| Formula | Space group | Functional | Total energy with respect to the Pa3̄ structure [meV atom⁻¹] |
|---|---|---|---|
| HfO₂ | Pbcn, #60 | PET-OMAD-S (machine-learned potential) | -109.7 |